r2SCAN+rVV10 run on otherwise H-terminated Si(111), reaction SnCl4(g) → SnCl3* + Cl* (dissociative adsorption) at two neighbouring top atoms (bare Si and bare Si), 1.15 nm² cell finished: zero-point correction to the reaction energy (from the separated reactants to the product) = 0.03 eV
r2SCAN+rVV10 run on Si₀.₅Ge₀.₅(100)(2×1) with two H per dimer (one on each atom), etch step F2(g) → F (on the site's neighbour Ge) + F (on the site's neighbour Ge), with the surface's Ge-Ge parted (the first reaction of F2 near the Si-Ge back bond of (*Ge)(*GeH)(*Si)SiH), at a site with one Si that starts bonded to H at 1.49, Si at 2.36, Ge at 2.40 and Ge at 2.45 Å, 1.22 nm² cell (remark: one random arrangement of the alloy) finished: zero-point correction to the reaction energy (from the separated reactants to the product) = 0.03 eV